Calculated properties

Compound  Space group  System  Theory  Remark  Result
AgNi₂N₄F₅  I4/mmm  -  r2SCAN+rVV10  -  largest atomic moment 1.66 μB; magnetisation 0.00 T; lead of parallel spins over the best other order -138 meV per magnetic atom
Mn₂Hf₃MoN₃  P4/nmm  -  r2SCAN  -  volume 12.7 Å³ per atom
TlSnO3  R-3  -  r2SCAN with spin-orbit coupling  -  inversion energy by r2SCAN (negative if inverted) -0.45 eV
TiMo₂N₄  Pnnm  -  r2SCAN, harmonic  -  lowest optical phonon at Γ (negative if imaginary) by r2SCAN 117 cm⁻¹; highest phonon at Γ without the LO shift by r2SCAN 800 cm⁻¹; lowest phonon among the waves that double the cell (negative if imaginary) by r2SCAN 74 cm⁻¹; most imaginary phonon (negative, or 0 if there is none) by r2SCAN 0 cm⁻¹; top of the phonon spectrum by r2SCAN 800 cm⁻¹; mean phonon frequency by r2SCAN 453 cm⁻¹
BaCu4O5  C2/m  -  r2SCAN  -  formation energy -1.17 eV per atom
MnIr₇  Fm3̄m  -  r2SCAN  -  magnetisation 0.00 T; size of the spin polarisation at Fermi level 0.00 %
Ca₄P₂Se  I4̄2d  -  r2SCAN  -  density 2.96 g/cm³; energy above competing phases -10 meV/atom; cohesive energy 4.15 eV/atom
NaCrTiO4  Pnma  -  r2SCAN+U  -  formation energy -2.73 eV per atom
CrSn₂O₆  Pmn2₁  -  r2SCAN+U+rVV10  -  formation energy -1.98 eV per atom
NiPdCl₄  P2/m  -  r2SCAN+U  -  density 3.82 g/cm³; energy above competing phases 44 meV/atom
Al₃C₂  P3̄  -  r2SCAN  -  volume 12.1 Å³ per atom
Y₉C  C222₁  -  r2SCAN  -  largest atomic moment 0.49 μB; magnetisation 0.25 T; size of the spin polarisation at Fermi level 21 %
BaSr₅O₆  C2/m  -  r2SCAN  -  volume 17.9 Å³ per atom
Fe₃Ni₂Cu₃  P4/mmm  -  r2SCAN  -  density 8.66 g/cm³; energy above competing phases 38 meV/atom; cohesive energy 4.39 eV/atom; states at Fermi level 0.54 per eV per atom
SrRh₂Se₄  P6̄  -  r2SCAN  -  density 6.84 g/cm³; energy above competing phases 110 meV/atom; cohesive energy 4.19 eV/atom
ScSbF₆  Ama2  -  r2SCAN+rVV10  -  volume 13.6 Å³ per atom
SrZr₃CS₅  Cmc2₁  -  r2SCAN  -  volume 21.1 Å³ per atom
Mn₃VO₄  Cmmm  -  r2SCAN+U  -  volume 10.7 Å³ per atom
PtAu₂CrO₆  Cmcm  -  r2SCAN+U  -  volume 16.1 Å³ per atom
C₂₁N  P1̄  (001) facet  r2SCAN+rVV10  -  surface energy 0.21 J/m²
Mn(SH)Br  Pmn21  -  r2SCAN+rVV10  -  volume 18.5 Å³ per atom
RbNaCoMnSe₃  Cm  -  r2SCAN  the magnetic order is undecided  largest atomic moment 4.10 μB; magnetisation 0.12 T; lead of parallel spins over the best other order -162 meV per magnetic atom
VPt₂Al₄  R3̄m  -  r2SCAN  -  largest atomic moment 2.15 μB; magnetisation 0.27 T; size of the spin polarisation at Fermi level 33 %; lead of parallel spins over the best other order 21.1 meV per magnetic atom
Zn₄B₆O₁₃  I4̄3m  -  G0W0 from r2SCAN, before the exciton  -  computed band gap by G0W0, before the exciton 6.56 eV
Pd₂Sn₂S₁₅  P1  -  r2SCAN+rVV10  -  shear modulus 13 GPa; Young's modulus 34 GPa
Sr₃Ca₅Mn₈O₂₄  Pm  (141̄) facet  r2SCAN  -  surface energy 1.31 J/m²
Bi₃O₄  P1  -  r2SCAN+rVV10  -  formation energy -1.24 eV per atom
KTiF₄  Pnma  -  r2SCAN+U  -  volume 15.5 Å³ per atom
CaLa₃Mg₅  Immm  -  r2SCAN  -  formation energy -0.10 eV per atom
InAlSn₃N₄  R3m  -  r2SCAN+rVV10  -  formation energy -0.30 eV per atom
Fe₃Ir₈Ge  P6̄2m  -  r2SCAN  -  largest atomic moment 3.04 μB; magnetisation 0.00 T; size of the spin polarisation at Fermi level 0.00 %; lead of parallel spins over the best other order -7 meV per magnetic atom
Ti₃B₂  Pmn2₁  -  r2SCAN  -  density 4.59 g/cm³; energy above competing phases 6 meV/atom; cohesive energy 6.00 eV/atom; states at Fermi level 0.53 per eV per atom